V5Pt4Ni (space group No. 123) / PET-OMat-S (machine-learned potential) (remark: without LO-TO splitting) / top optical phonon: 283 cm⁻¹
Ti5Mn4Co (space group No. 123) / PBEsol / density of states within about 0.4 eV of the Fermi level: 0.996 states/eV per atom / spin polarisation near the Fermi level: -24.30 % / largest spin moment on one atom: 0.842 μB
V5Mo4(110) slab (space group No. 139), 6.4 Å thin film / optPBE-vdW / work function: 4.87 eV
La5Sn3Cl (space group No. 193), C substitutional on Cl, substituted fraction x = 1/4 / r²SCAN / lattice constant a: 9.588 Å / lattice constant c: 7.063 Å / mean distance from the doped site to its 8 nearest neighbours: 2.926 Å / change in volume per atom: -0.049 %
MnFeCo2Ni4 (space group No. 123), Pt substitutional on Co (next to 4 Mn and 8 Ni), substituted fraction x = 1/8 / PBEsol / lattice constant a: 3.489 Å / lattice constant c: 7.125 Å / mean distance from the doped site to its 12 nearest neighbours: 2.543 Å / change in volume per atom: 1.795 %
BaRh2Sn(10-10) slab (space group No. 194), 3.9 Å thin film / HSE06 (remark: doubtful: it includes the strain energy of another functional's geometry) / surface energy: 1.19 J/m²
MoPt2Ge3 (space group No. 26) / PBEsol / lowest optical phonon at the zone centre (negative if imaginary): 68.90 cm⁻¹
AgCuS6 (space group No. 2), neutral antisite Ag on the Cu sublattice, supercell of 32 atoms / HSE12s / density of states within about 0.4 eV of the Fermi level: 0.245 states/eV per atom
BaSr2RuSb2O6 (space group No. 156) / BLYP / density of states within about 0.4 eV of the Fermi level: 0.346 states/eV per atom
Rh2In3 (space group No. 164) / PBEsol / density of states within about 0.2 eV of the Fermi level: 0.643 states/eV per atom / shear modulus (Hill average): 48.23 GPa / Young's modulus (Hill average): 129.0 GPa / elastic constant C11: 197.4 GPa / elastic constant C12: 101.1 GPa / elastic constant C13: 86.29 GPa
SnGe6Si9 (space group Pm) / rev-vdW-DF2 / computed gap between filled and empty levels: 0.064 eV
TaCo3 (space group I4/mmm), (100) surface, 7.2 Å film / BEEF-vdW / work function: 4.58 eV
Ga5P2Sb3 (space group R3m) / PBEsol / bulk modulus: 61 GPa
ordered Cs0.5Rb0.5CdSb0.5As0.5 (space group No. 44) / r²SCAN / elastic Debye temperature: 149.1 K
PtAl4Si (space group No. 166) / N12 / density of states within about 0.2 eV of the Fermi level: 0.304 states/eV per atom
Mn2Hg5 (space group P4/mbm), (100) surface, 4.9 Å film / HSE06 (remark: doubtful: it includes the strain energy of another functional's geometry) / surface energy: 0.49 J/m²
SiS2 (space group Pna21) / GW (G0W0 from r²SCAN) / computed smallest direct gap: 4.866 eV
CoCu4Al5(010) slab (space group No. 12), 8.0 Å thin film / OFR2 / work function: 4.66 eV
ordered Sr2Sn0.5Si0.5O4 (space group No. 22) / PBEsol+D3(BJ) (remark: doubtful: it includes the strain energy of another functional's geometry) / energy of formation: -2.76 eV per atom
MnP-type NiSi (space group Pnma), (001) surface, 13.8 Å film / vdW-DF2 / density of states within about 0.2 eV of the Fermi level: 0.424 states/eV per atom
Sr2PtZn7 (space group No. 21) / r²SCAN / lattice constant a: 5.982 Å / lattice constant b: 6.026 Å / lattice constant c: 10.95 Å
WAl5 (space group No. 15), Mo substitutional on W, substituted fraction x = 1/6 / PBEsol / density of states within about 0.4 eV of the Fermi level: 0.265 states/eV per atom
CdI3 (space group C2) / r²SCAN+D3(BJ) / computed widest gap near the Fermi level: 2.092 eV / computed gap between filled and empty levels: 2.092 eV
Ni6Zn2C (space group No. 123) / PBEsol / lattice constant a: 3.701 Å / lattice constant c: 6.924 Å / density: 8.665 g/cm³ / mean distance to the nearest neighbour: 2.122 Å / mean distance from Ni to its nearest neighbour: 2.050 Å